First-principles data

gallium arsenide/zinc selenide interface on GaAs(110)
functional: HSE06+SOC
remark: this method failed a lab check: barrier for electrons
conduction band offset of the second layer with respect to the first layer: 0.068 eV
lab value: the interface of ZnSe with GaAs: conduction band offset 0.26 eV (in size, (001) face, ZnSe on GaAs(001), Zn-rich interface, photoemission)

In₀.₀₆₂₅Al₀.₅Ga₀.₄₃₇₅Sb/Hg₀.₃₁₂₅Cd₀.₆₈₇₅S₀.₃₁₂₅Se₀.₆₈₇₅ interface on InAs(110)
functional: HSE06+SOC
remark: this method failed a lab check: barrier for electrons
conduction band offset of the second layer with respect to the first layer: -1.240 eV

Y₀.₅Bi₀.₅LuO₃/BaHf₀.₇₅Sn₀.₂₅O₃ interface on BaSnO₃(001)
functional: a dielectric-dependent hybrid+SOC
remark: this method failed a lab check: barrier for electrons
conduction band offset of the second layer with respect to the first layer: 0.419 eV

CdS0.375Se0.625/In0.8125Al0.1875As on InAs(110)
functional: HSE06+SOC
remark: this method failed a lab check: barrier for electrons
conduction band offset of the second layer with respect to the first layer: -0.076 eV

InGaP (In fraction 0.3125)/gallium arsenide interface on GaP₀.₆₈₇₅Sb₀.₃₁₂₅(001)
functional: HSE06+SOC
conduction band offset of the second layer with respect to the first layer: -0.260 eV
valence band offset of the first layer with respect to the second layer: -0.403 eV
calculated bandgap of the first layer: 1.972 eV
calculated bandgap of the second layer: 1.309 eV

SrZr₀.₇₅Ti₀.₂₅O₃/lead hafnate interface on SrZr₀.₇₅Ti₀.₂₅O₃(001)
functional: a dielectric-dependent hybrid+SOC
remark: this method failed a lab check: barrier for electrons
conduction band offset of the second layer with respect to the first layer: -0.122 eV

AlGaAs (Al fraction 0.8125)/In₀.₅₆₂₅Al₀.₄₃₇₅As₀.₁₂₅P₀.₈₇₅ interface on GaAs(001)
functional: HSE06+SOC
conduction band offset of the second layer with respect to the first layer: 0.030 eV
valence band offset of the first layer with respect to the second layer: 0.126 eV
calculated bandgap of the first layer: 1.967 eV
calculated bandgap of the second layer: 2.124 eV

CdMgSe (Cd fraction 0.875)/CdSeTe (Te fraction 0.3125) interface on CdSe₀.₆₈₇₅Te₀.₃₁₂₅(110)
functional: HSE06+SOC
conduction band offset of the second layer with respect to the first layer: 0.096 eV
valence band offset of the first layer with respect to the second layer: -0.380 eV
calculated bandgap of the first layer: 1.426 eV
calculated bandgap of the second layer: 1.142 eV

β-Al₀.₇₅In₀.₂₅GaO₃/β-AlGaO₃ interface on β-AlGaO₃(010)
functional: a dielectric-dependent hybrid+SOC
conduction band offset of the second layer with respect to the first layer: 0.654 eV
calculated bandgap of the first layer: 5.665 eV
calculated bandgap of the second layer: 6.405 eV

InAsP (P fraction 0.9375)/In₀.₆₈₇₅Al₀.₃₁₂₅As₀.₈₇₅P₀.₁₂₅ interface on GaSb(001)
functional: HSE06+SOC
conduction band offset of the second layer with respect to the first layer: 0.006 eV
valence band offset of the first layer with respect to the second layer: -0.136 eV
calculated bandgap of the first layer: 0.901 eV
calculated bandgap of the second layer: 0.771 eV

AlAsSb (Sb fraction 0.75)/GaAsSb (Sb fraction 0.8125) interface on GaSb(001)
functional: HSE06+SOC
conduction band offset of the second layer with respect to the first layer: -0.505 eV
valence band offset of the first layer with respect to the second layer: -0.504 eV
calculated bandgap of the first layer: 1.380 eV
calculated bandgap of the second layer: 0.371 eV

β-Al1.25In0.25Ga0.5O3/β-(Al0.75Ga0.25)2O3 interface on β-(Al0.75Ga0.25)2O3(001)
functional: a dielectric-dependent hybrid+SOC
conduction band offset of the second layer with respect to the first layer: 0.761 eV
calculated bandgap of the first layer: 6.086 eV
calculated bandgap of the second layer: 7.041 eV